Compound & Space group & Theory & Remark & Highest phonon wavenumber at q = 0 (without LO–TO splitting) [cm-1] \\
\hline
As3 Br1 Cl14 & No. 87 & MACE-MPA-0+D3(BJ) (machine-learned potential) & without LO-TO splitting & 413 \\
Ag1 Al5 Co1 Cu1 & No. 156 & MACE-MPA-0 (machine-learned potential) & without LO-TO splitting & 328 \\